With r²SCAN, we obtain for BeCo2B3 (P6/mmm) a computed band gap of 0.00 eV. Calculations on CaSr2Li3As3 (P-6m2) with r²SCAN yield a total magnetic moment per atom of 0.00 μB per atom. Calculations on AuMn3O6 (P2/m) with r2SCAN+U yield a mean atomic volume of 12.2 Å^3/atom. With r²SCAN, we obtain for LaCuBiSb (P4/nmm) a total magnetic moment per atom of 0.00 μB per atom. Calculations on CoRbGe2O6 (P-31m) with HSE yield a computed band gap of 4.97 eV. With r2SCAN+U+rVV10, we obtain for Mg5Ni2O8H2 (I4/mmm) a mean atomic volume of 8.7 Å^3/atom. With r2SCAN+rVV10, we obtain for ruthenium tetraphosphide (P41212) a computed band gap of 1.00 eV. In experiments on RuP4 (r, CdP4 type, P21/c), the band gap is 0.38 eV (powder, 300 to 500 K, thermal gap, twice the resistivity activation energy, resistivity vs temperature). Calculations on strontium metavanadate (C2/m) (no spin) with r²SCAN yield a modulus of elasticity in shear of 31 GPa and a modulus of elasticity of 71 GPa. With r²SCAN, we obtain for TlCa3As (Cmcm) a mean atomic volume of 28.4 Å^3/atom. With r²SCAN, we obtain for Tb2Mg3Ru (P4/mmm) (remark: 4f moments left out) a total magnetic moment per atom of 0.00 μB per atom. Calculations on Na2TiS3 (C2/m) with HSE yield a computed direct band gap of 2.29 eV and a ρ_calc of 2.70 g/cc. With HSE, we obtain for Cd3LiRbS4 (R3m) a computed direct band gap of 2.36 eV. Calculations on InCs3Cl6 (P21/c) with DD-RSH-CAM with spin-orbit coupling yield a computed DD-RSH-CAM minimum direct gap minus fundamental gap of 0.14 eV. Calculations on AlGaLu (Pnma) (no spin) with r²SCAN yield a ρ_calc of 7.83 g/cc, a cohesive energy Ec of 4.18 eV atom⁻¹ and a total density of states (TDOS) at EF of 0.516 per eV per atom. With r2SCAN+rVV10, we obtain for Mg8O7(OH)2 (Cm) an enthalpy of formation of -2.66 eV atom⁻¹. With GGA-PBE, we obtain for AuPtMn (Imm2) a total magnetic moment per atom of 0.00 μB per atom. Calculations on TaSCl2 (C2/m) with rev-vdW-DF2 yield an enthalpy of formation of -1.15 eV atom⁻¹. Calculations on magnesium manganese orthosilicate (Pc) with GGA-PBE yield a ρ_calc of 3.03 g/cc, an energy relative to the most stable decomposition products of 77 meV/atom and a cohesive energy Ec of 5.53 eV atom⁻¹. Calculations on Cu2NiMn2 (C2/m) with r²SCAN yield a ρ_calc of 8.04 g/cc, an energy relative to the most stable decomposition products of 34 meV/atom, a cohesive energy Ec of 3.89 eV atom⁻¹ and a total density of states (TDOS) at EF of 0.31 per eV per atom. Calculations on LaSr2N2 (P63/mmc) with r2SCAN+rVV10 yield a total magnetic moment per atom of 0.00 μB per atom. Calculations on MgLu2GeO6 (P21/c) with GGA-PBE yield a mean atomic volume of 11.0 Å^3/atom. With r²SCAN, we obtain for Zr2BaN2Se2 (Immm) a total magnetic moment per atom of 0.00 μB per atom. With r2SCAN+U, we obtain for LiCoF4 (I41md) a total magnetic moment per atom of 0.00 μB per atom. Calculations on ThB2C (R-3m) with r²SCAN yield an enthalpy of formation of -0.59 eV atom⁻¹.